DFT results

compound  symmetry  case  functional  remark  result
F/Rh(111) with 8.0 F atoms nm⁻² adsorbed on the originally clean surface  -  surface unit cell of 0.75 nm²  rev-vdW-DF2//r2SCAN+rVV10  r2SCAN+rVV10 missed its lab check on level shifts; r2SCAN+rVV10's magnetism here may be an artefact  work function 7.20 eV; change in work function from the unmodified surface 1.76 eV
restructured C54 TiSi2(001) with 11.5 I nm⁻² adsorbed on the initially bare surface  -  surface unit cell of 1.57 nm²  rev-vdW-DF2//r2SCAN+rVV10  a rebuilt layer, which a real surface needn't reach  work function 5.29 eV; change in work function from the unmodified surface 0.70 eV
Au  Fm-3m  free-standing 0.71 nm thick (111) film, 3 atomic layers, with 6.8 O atoms/nm² adsorbed in an ordered layer on the top face  r2SCAN  this method missed its lab check on elements' work functions; partly reconstructed from the ideal cut; the adsorbed layer is unstable against desorbing as molecules  work function (mean of the top and bottom faces) 5.78 eV
layer of adsorbed C5H7O2 on an Ir(100) slab  -  1.86 nm² cell, acac: acetylacetonate  rev-vdW-DF2  -  work function (2.1 per nm²) 4.24 eV; mean Bader charge per adsorbate (2.1 per nm²) -0.70 e; work function (2.7 per nm²) 3.90 eV; mean Bader charge per adsorbate (2.7 per nm²) -0.69 e; work function (3.2 per nm²) 3.55 eV; mean Bader charge per adsorbate (3.2 per nm²) -0.75 e
ZrSi2  No. 63  freestanding 1.73-nm-thick (010)-oriented thin film, 11 atomic planes, both surfaces ending in Si 2.14 Å above the adjacent Zr plane as cut  PBEsol on rescaled r2SCAN geometries  this method missed its lab check on elements' work functions  work function 5.31 eV
N/Nb(110) with 6.5 N atoms nm⁻² adsorbed on the originally clean surface  -  surface unit cell of 0.92 nm²  RPBE//r2SCAN+rVV10  a rebuilt layer, which a real surface needn't reach; r2SCAN+rVV10 missed its lab check on level shifts  work function 3.94 eV; change in work function from the unmodified surface -0.44 eV
AuAl2  No. 225  freestanding [110]-oriented nanowire, 0.77 nm in diameter,, 11-atom Al7Au4 repeat unit  r2SCAN  this method missed its lab check on elements' work functions  work function 4.28 eV
Al2Sc  Fd-3m  free-standing 0.69 nm thick (100) film, 7 atomic layers, both faces Al-terminated  PBEsol on rescaled r2SCAN geometries  this method missed its lab check on elements' work functions; the relaxation wasn't fully converged  work function 4.28 eV
W(110), with half a layer of O in threefold hollows (2×1), after adsorbing 3.5 Cl per nm²  -  1.13 nm² cell  RPBE//r2SCAN+rVV10  r2SCAN+rVV10 missed its lab check on level shifts  work function 4.77 eV; change in work function from the unmodified surface -0.07 eV
Al(CH3) adlayer on the Al/Ru-terminated RuAl(110) surface  -  1.01 nm² surface supercell  rev-vdW-DF2  a forced packing, past saturation  work function (10.9 per nm²) 3.79 eV; mean Bader charge per adsorbate (10.9 per nm²) 1.02 e; work function (11.8 per nm²) 3.89 eV; mean Bader charge per adsorbate (11.8 per nm²) 0.99 e
MoSi2  No. 139  freestanding 2.94-nm-thick (110)-oriented thin film, thickness: 13 atomic layers, adsorbate: O (ordered, top side only), coverage: 5.6 atoms/nm²  RPBE on rescaled r2SCAN geometries  this method missed its lab check on elements' work functions  work function (mean of the top and bottom faces) 4.27 eV
HfN  No. 225  freestanding 1.12-nm-thick (110)-oriented thin film, number of atomic layers N = 7  r2SCAN  this method missed its lab check on elements' work functions; magnetic here, unlike the bulk, perhaps spuriously  work function 3.87 eV
adlayer of MoCp on Si-terminated Mo5Si3(110)  -  1.01 nm² surface supercell  rev-vdW-DF2  a forced packing, past saturation  work function (5.0 per nm²) 4.36 eV; mean Bader charge per adsorbate (5.0 per nm²) 0.10 e
Ti  No. 194  freestanding [2-1-10]-oriented nanowire, 0.87 nm in diameter,, 10 atoms/cell  PBEsol on rescaled r2SCAN geometries  this method missed its lab check on elements' work functions  work function 3.68 eV
PtAl  No. 198  freestanding 1.22-nm-thick (100)-oriented thin film, 10 atomic layers thick, Al/Pt termination on both sides, each cut 0.92 Å above the adjacent Al/Pt layer, ordered F adsorption on the top side at a coverage of 4.2 atoms/nm²  RPBE on rescaled r2SCAN geometries  this method missed its lab check on elements' work functions  work function (mean of the top and bottom faces) 5.43 eV
WC  P-6m2  free-standing 0.71 nm thick (0001) film, 5 atomic layers, both faces W-terminated, with 6.8 N atoms/nm² adsorbed in an ordered layer on the top face  PBEsol on rescaled r2SCAN geometries  this method missed its lab check on elements' work functions  work function (mean of the top and bottom faces) 5.48 eV